PET-OMat-S (machine-learned potential) predicts that Sn$_{6}$Si$_{5}$C (Cm, #8) has an E$_{form}$ of 0.31 eV/atom. hybrid DFT (HSE06) gives Y$_{5}$SiSe$_{5}$ (C2/m, #12) (remark: doubtful: it includes the strain energy of another functional's geometry) an E$_{form}$ of -1.95 eV/atom. r2SCAN+SOC gives La$_{3}$Pd (Cmcm, #63) an E$_{form}$ of -0.42 eV/atom. DFT (r2SCAN) predicts that Sc4AuGa3 (P4/mmm) has an E$_{form}$ of -0.71 eV/atom.